{"formula": "BeZn3Te4", "sg": "P-43m", "case": "(001)-plane biaxial strain: +3%, cell clamped out of plane", "xc": "BLYP+D3(BJ)-ATM", "strain energy [meV atom⁻¹]": 15.99, "avg. in-plane stress (+ = tension) [GPa]": 3.023}
{"formula": "ScPdGa5", "sg": "P4/mmm", "xc": "MS1", "volume per atom [A^3/atom]": 17.2}
{"formula": "Ba2ZnAu", "sg": "P3m1", "xc": "PBEsol", "remark": "doubtful", "Fermi-surface average of vF [10⁵ m/s]": 2.269}
{"formula": "HfZrTiSe6", "sg": "P3m1", "case": "in the HfZrTiS6 lattice", "xc": "r²SCAN+D3(BJ)", "mean nearest-neighbour distance [Å]": 2.597, "⟨d⟩ from the Se site to its 3 NNs [Å]": 2.598}
{"formula": "ZnSnTeO6", "sg": "P312", "xc": "PBEsol+D3(BJ)+U", "average electron effective mass [m₀]": 0.23}
{"formula": "RbCuO", "sg": "Cmcm", "xc": "r2SCAN", "highest zone-center phonon frequency of the computed cell [cm⁻¹]": 627.3}
{"formula": "BaAuAl6", "sg": "P4/mmm", "xc": "PBEsol", "volume per atom [A^3/atom]": 20.8}
{"formula": "BaSr2In4O9", "sg": "R32", "xc": "PBEsol", "bulk modulus B0 [GPa]": 122}